With r²SCAN, we obtain for Ca₂La₃Pd₄ in No. 14 a ΔH_f of -0.7 eV/atom. Calculations on CPdTi₂ in No. 160 with r²SCAN yield a ΔH_f of -0.7 eV/atom. With r²SCAN, we obtain for Al₂Ir₂Si in No. 164 a ΔH_f of -0.8 eV/atom. With r2SCAN+rVV10, we obtain for C₈H₈ClN₃O₅Ru in No. 2 a ΔH_f of -0.4 eV/atom.